Computed values

Randomly distributed Ca vacancies in CaSi$_2$ in R$\bar{3}$m, #166 (concentration 18% on the calcium sublattice, 6.1 per 100 sites overall) was studied in r²SCAN on PBEsol geometries, where its rough proportion of the projected density of states (PDOS) at the Fermi energy due to calcium equals 32 % and its rough proportion of the projected density of states (PDOS) at the Fermi energy due to silicon equals 68 %.
Within r²SCAN on PBEsol geometries, randomly distributed O interstitials in Pd$_2$Si in P$\bar{6}$2m, #189 (defect-to-lattice-site ratio 5.8:100) (remark: many defects may have changed form on relaxing; a cell changed shape, which a film might not allow) is found to have a rough proportion of the projected density of states (PDOS) at the Fermi energy due to silicon of 12 %, a rough proportion of the projected density of states (PDOS) at the Fermi energy due to palladium of 83 % and a rough proportion of the projected density of states (PDOS) at the Fermi energy due to oxygen of 5 %.
Randomly distributed V vacancies in V$_3$Si in Pm$\bar{3}$n, #223 (concentration 8% on the vanadium sublattice, 6.2 per 100 sites overall) was studied in r²SCAN on PBEsol geometries, where its rough proportion of the projected density of states (PDOS) at the Fermi energy due to vanadium equals 99 % and its rough proportion of the projected density of states (PDOS) at the Fermi energy due to silicon equals 1 %.
Within r²SCAN on PBEsol geometries, random substitution of tungsten by aluminum in W in Im$\bar{3}$m, #229 (defect-to-lattice-site ratio 6.0:100) is found to have a rough proportion of the projected density of states (PDOS) at the Fermi energy due to tungsten of 100 % and a rough proportion of the projected density of states (PDOS) at the Fermi energy due to aluminum of 0.0 %.
Within r²SCAN on PBEsol geometries, randomly distributed B interstitials in Cu in Fm$\bar{3}$m, #225 (defect-to-lattice-site ratio 2.9:100) is found to have a rough proportion of the projected density of states (PDOS) at the Fermi energy due to copper of 98 % and a rough proportion of the projected density of states (PDOS) at the Fermi energy due to boron of 2 %.
Randomly distributed Al vacancies in Al$_3$Nb in I4/mmm, #139 (tetragonal D022, Al-site defect fraction 8%, equivalent to 6.2 in every 100 lattice sites) was studied in r²SCAN on PBEsol geometries, where its rough proportion of the projected density of states (PDOS) at the Fermi energy due to aluminum equals 8 % and its rough proportion of the projected density of states (PDOS) at the Fermi energy due to niobium equals 92 %.
Randomly distributed C interstitials in NiSi$_2$ in Fm$\bar{3}$m, #225 (defect-to-lattice-site ratio 2.9:100) was studied in r²SCAN on PBEsol geometries (remark: many defects may have changed form on relaxing), where its rough proportion of the projected density of states (PDOS) at the Fermi energy due to nickel equals 66 %, its rough proportion of the projected density of states (PDOS) at the Fermi energy due to silicon equals 33 % and its rough proportion of the projected density of states (PDOS) at the Fermi energy due to carbon equals 1 %.
amorphous Ir80O20 (melt-quenched) was studied in r²SCAN on PBEsol geometries (remark: its elements have begun to separate, so it may depend on the cell's size; a learned potential made the glass), where its approximate relative weight of Ir states in the projected DOS at E$_F$ equals 94 % and its approximate relative weight of O states in the projected DOS at E$_F$ equals 5 %.
Within r²SCAN on PBEsol geometries, random substitution of nitrogen by chlorine in TaN in Fm$\bar{3}$m, #225 (concentration 6% on the nitrogen sublattice, 2.9 per 100 sites overall) (remark: the perfect host distorts too) is found to have a rough proportion of the projected density of states (PDOS) at the Fermi energy due to tantalum of 88 %, a rough proportion of the projected density of states (PDOS) at the Fermi energy due to nitrogen of 11 % and a rough proportion of the projected density of states (PDOS) at the Fermi energy due to chlorine of 0.0 %.
Within r²SCAN on PBEsol geometries, randomly distributed O interstitials in TiAl in P4/mmm, #123 (defect-to-lattice-site ratio 11.8:100) is found to have a rough proportion of the projected density of states (PDOS) at the Fermi energy due to titanium of 96 %, a rough proportion of the projected density of states (PDOS) at the Fermi energy due to aluminum of 2 % and a rough proportion of the projected density of states (PDOS) at the Fermi energy due to oxygen of 2 %.
Random substitution of silicon by vanadium in VSi$_2$ in P6$_2$22, #180 (concentration 9% on the silicon sublattice, 5.8 per 100 sites overall) was studied in r²SCAN on PBEsol geometries, where its rough proportion of the projected density of states (PDOS) at the Fermi energy due to vanadium equals 94 % and its rough proportion of the projected density of states (PDOS) at the Fermi energy due to silicon equals 6 %.
Within r²SCAN on PBEsol geometries, a-Cu$_{50}$Si$_{50}$ (generated by melt quenching) (remark: a learned potential made the glass) is found to have an approximate relative weight of Cu states in the projected DOS at E$_F$ of 63 % and an approximate relative weight of Si states in the projected DOS at E$_F$ of 37 %.
Within r²SCAN on PBEsol geometries, randomly placed Si atoms on W sites in W2N in I41/amd (12.0 per 100 lattice sites, or 18% of the W sites) (remark: many defects may have changed form on relaxing; not fully relaxed) is found to have a rough proportion of the projected density of states (PDOS) at the Fermi energy due to tungsten of 90 %, a rough proportion of the projected density of states (PDOS) at the Fermi energy due to nitrogen of 7 % and a rough proportion of the projected density of states (PDOS) at the Fermi energy due to silicon of 3 %.
Random substitution of nitrogen by carbon in Ta$_2$N in P$\bar{3}$m1, #164 (concentration 36% on the nitrogen sublattice, 12.1 per 100 sites overall) was studied in r²SCAN on PBEsol geometries, where its rough proportion of the projected density of states (PDOS) at the Fermi energy due to tantalum equals 96 %, its rough proportion of the projected density of states (PDOS) at the Fermi energy due to nitrogen equals 3 % and its rough proportion of the projected density of states (PDOS) at the Fermi energy due to carbon equals 1 %.
Randomly distributed Si vacancies in Mo$_3$Si in Pm$\bar{3}$n, #223 (concentration 25% on the silicon sublattice, 6.2 per 100 sites overall) was studied in r²SCAN on PBEsol geometries, where its rough proportion of the projected density of states (PDOS) at the Fermi energy due to silicon equals 2 % and its rough proportion of the projected density of states (PDOS) at the Fermi energy due to molybdenum equals 98 %.
Within r²SCAN on PBEsol geometries, random substitution of ruthenium by copper in RuAl in Pm$\bar{3}$m, #221 (concentration 12% on the ruthenium sublattice, 6.1 per 100 sites overall) is found to have a rough proportion of the projected density of states (PDOS) at the Fermi energy due to ruthenium of 98 %, a rough proportion of the projected density of states (PDOS) at the Fermi energy due to aluminum of 0.0 % and a rough proportion of the projected density of states (PDOS) at the Fermi energy due to copper of 2 %.
Randomly placed Si atoms on W sites in W5Si3 in I4/mcm (6.2 per 100 lattice sites, or 10% of the W sites) was studied in r²SCAN on PBEsol geometries, where its rough proportion of the projected density of states (PDOS) at the Fermi energy due to silicon equals 4 % and its rough proportion of the projected density of states (PDOS) at the Fermi energy due to tungsten equals 96 %.
Within r²SCAN on PBEsol geometries, chemical (antisite) disorder in Al$_4$Ca in I4/mmm, #139 (long-range order parameter S = 0.00, with 1 fully ordered and 0 fully disordered) (remark: the lattice partly rebuilt itself on relaxing; a cell changed shape, which a film might not allow) is found to have a rough proportion of the projected density of states (PDOS) at the Fermi energy due to calcium of 30 % and a rough proportion of the projected density of states (PDOS) at the Fermi energy due to aluminum of 70 %.
Randomly placed interstitial C atoms in Ta in Im-3m (3.0 per 100 lattice sites) was studied in r²SCAN on PBEsol geometries, where its rough proportion of the projected density of states (PDOS) at the Fermi energy due to tantalum equals 100 % and its rough proportion of the projected density of states (PDOS) at the Fermi energy due to carbon equals 0.0 %.
Random substitution of rhenium by aluminum in Re$_2$Al in I4/mmm, #139 (concentration 9% on the rhenium sublattice, 6.2 per 100 sites overall) was studied in r²SCAN on PBEsol geometries, where its rough proportion of the projected density of states (PDOS) at the Fermi energy due to aluminum equals 2 % and its rough proportion of the projected density of states (PDOS) at the Fermi energy due to rhenium equals 98 %.
Within r²SCAN on PBEsol geometries, a-W$_{48}$Si$_{12}$N$_{40}$ (generated by melt quenching) (remark: a learned potential made the glass) is found to have an approximate relative weight of W states in the projected DOS at E$_F$ of 88 %, an approximate relative weight of Si states in the projected DOS at E$_F$ of 2 % and an approximate relative weight of N states in the projected DOS at E$_F$ of 10 %.
Randomly distributed C vacancies in WC in P$\bar{6}$m2, #187 (concentration 24% on the carbon sublattice, 11.8 per 100 sites overall) was studied in r²SCAN on PBEsol geometries, where its rough proportion of the projected density of states (PDOS) at the Fermi energy due to tungsten equals 94 % and its rough proportion of the projected density of states (PDOS) at the Fermi energy due to carbon equals 6 %.
Within r²SCAN on PBEsol geometries, randomly placed Cu atoms on Al sites in RhAl in Pm-3m (6.1 per 100 lattice sites, or 12% of the Al sites) is found to have a rough proportion of the projected density of states (PDOS) at the Fermi energy due to rhodium of 89 %, a rough proportion of the projected density of states (PDOS) at the Fermi energy due to aluminum of 2 % and a rough proportion of the projected density of states (PDOS) at the Fermi energy due to copper of 9 %.
amorphous W72Si18N10 (melt-quenched) was studied in r²SCAN on PBEsol geometries (remark: a learned potential made the glass), where its approximate relative weight of W states in the projected DOS at E$_F$ equals 96 %, its approximate relative weight of Si states in the projected DOS at E$_F$ equals 2 % and its approximate relative weight of N states in the projected DOS at E$_F$ equals 2 %.